With r²SCAN, we obtain for Zr6MnSn2 (P-62m) (at 8 GPa) a volume of 20.2 Å³ per atom.
Calculations on cobalt tin fluoride (CoSnF6) (I4/m) (ferromagnetic (001) planes stacked antiferromagnetically) with r²SCAN (remark: doubtful: the run may have ended in a false, metastable or unconverged electronic or spin state) yield a computed energy band gap of 0.00 eV.
With LDA, we obtain for vanadium titanium molybdenum sulfide (VTiMoS6) (P3m1) a total magnetic moment per atom of 0.02 Bohr magnetons per atom.
Calculations on BaYPdNiO5 (P4mm) (at 5 GPa) with PBEsol yield a computed energy band gap of 0.00 eV.
With PBEsol, we obtain for lutetium platinum oxide (Lu2Pt2O7) (Fd-3m) an electron effective mass of 1.12 m_0.
With HSE06+D3, we obtain for C3BrN (P21/m) (at 8 GPa) (remark: doubtful) a direction-averaged hole mass m_h (harmonic mean) of 0.890 m_0.
Calculations on Mg2SSe (P4/mmm) with PBEsol yield an energy difference ΔE with respect to the Pmmn ordered configuration of 11.03 meV per atom.
With r²SCAN, we obtain for MgAlInSiO6 (R3) a computed min. direct gap of 4.480 eV.
With r²SCAN, we obtain for intermetallic Y6PdIn2 (P-62m) an E_form of -0.53 eV per atom.
Calculations on intermetallic BaSrIrZn6 (P3m1) with r²SCAN (remark: without LO-TO splitting) yield a highest phonon wavenumber at q = 0 (without LO–TO splitting) of 176 1/cm.
Calculations on calcium cadmium sulfide (CaCd2S3) (C2/m) with PBEsol yield a lowest Γ-point phonon frequency excluding acoustic modes (imaginary reported as negative) of 67.91 1/cm, an average high-frequency dielectric constant of 7.537 and a direction-averaged n(0) of 2.745.
With HISS, we obtain for titanium niobium molybdenum selenide (Ti2NbMoSe8) (Cm) (ε_biax = +1.5% in the (100) plane) a largest local magnetic moment (spin contribution) of 0.538 Bohr magnetons.